DFT results

Within PET-OMat-S (machine-learned potential), B4PAsSb2 in Pmm2, #25 is found to have a mean atomic volume of 15.5 Å³ per atom.
Within GFN1-xTB (tight binding), InAl3P4 in P-4m2 (at 1 GPa) is found to have a mean atomic volume of 22.4 Å³ per atom.